DFT results

With HSEsol, we obtain for the (11-20) surface of BaMnP2S8 (P-3) (8.7 Å film) (remark: doubtful: the gap is so narrow that the bands may be crossed or inverted) a calculated energy band gap of 0.12 eV. Calculations on the F3 H1 Mg1 Rb2(1 0 0) surface (No. 71) (8.1 Å thick) with HISS+SOC yield a calculated energy band gap of 4.93 eV. With HSE06 hybrid DFT, we obtain for As1 P3 (No. 146) a volume of 20.2 Å3/atom. With GAM, we obtain for the F6 Ge1 K2(1 1 0) surface (No. 225) (5.8 Å thick) (remark: doubtful: it includes the strain energy of another functional's geometry) a surface energy of 0.17 J m⁻².